Simulation summary

[GGA-PBEsol] Ag2Pd5Ni (space group P2/m, monoclinic) (remark: without LO-TO splitting): top optical phonon = 242 cm-1
[r²SCAN] Sc2O2Se (space group P-3m1), -3% uniaxial strain along [0001], other dimensions held: energy relative to the unstrained cell = 10.73 meV/atom, uniaxial stress, positive in tension = -7.881 GPa
[MACE-MPA-0 (machine-learned potential)] CoFeVSi (space group F-43m, cubic) (remark: without LO-TO splitting): top optical phonon = 333 cm-1
[GGA-PBEsol] Cs2Sb2STe2Se (space group P1): bulk modulus = 10 GPa
[GGA-PBEsol] RhPt3 (space group I4/mmm): resistivity times mean free path, ρλ (in the basal plane) = 3.458 10⁻¹⁶ Ω m², resistivity times mean free path, ρλ (along c) = 3.963 10⁻¹⁶ Ω m²
[r2SCAN+D3(BJ)-ATM] Sr3CaH8 (space group I4/mmm): mean electron mass = 0.52 m_e
[rev-vdW-DF2] Zr2AgCd (space group P4/mmm): energy of formation = -0.09 eV/atom
[PET-OMAD-S (machine-learned potential)] TiHfN2S (space group I4mm, tetragonal), +1% (001) biaxial strain (remark: without LO-TO splitting): top optical phonon = 647 cm-1